[revPBE0] Cd₃SeSTe [C222₁]: bulk elastic modulus = 46 GPa
[DFT (PBEsol)] Ba3Lu4O9 [R32], -2% biaxial strain in the (0001) plane (remark: doubtful: two programs disagree under PBEsol): total energy per atom referenced to zero strain = 10.53 meV atom⁻¹